DFT results

According to RPBE//rev-vdW-DF2, the reaction Ru(dmbd)(CO)3* + O* → Ru(dmbd)(CO)2* + CO2* on Ru(0001) (dmbd: 2,3-dimethylbutadiene) (remark: a ligand is bound by another atom than usual; only an estimate, as no saddle converged) has an activation barrier from the separately adsorbed reactants of 1.63 eV.

At the optB88-vdW//rev-vdW-DF2 level, the reaction MoF5* + SiH3* → MoF4* + SiH3F* on Mo(110) (remark: the same calculation in rev-vdW-DF2 missed its lab check; the path may rise further; only an estimate, as no saddle converged) shows an activation barrier from the separately adsorbed reactants of 0.30 eV.

At the r2SCAN+rVV10//rev-vdW-DF2 level, the elementary step CH3CNC* + O* → CH2CNC* + OH* on Rh(111) (remark: the same calculation in rev-vdW-DF2 missed its lab check; the slab's lower magnetic state isn't used) shows an activation barrier from the separately adsorbed reactants of 1.09 eV.

According to rev-vdW-DF2, the reaction Ir(MeCp)(chd)* + O* → Ir(chd)* + cyclo[C(CH3)(O)CHCHCHCH]* on Ir(211) (chd: 1,3-cyclohexadiene) (remark: this method missed its lab check; the saddle is only one stage's, and another may be higher; a much lower path may exist; DFT didn't follow the whole path) has an activation barrier from the separately adsorbed reactants of 3.84 eV.